[r2SCAN+rVV10] CsLuUS5 (Cmcm): electron mass (along a) = 7.8 m_e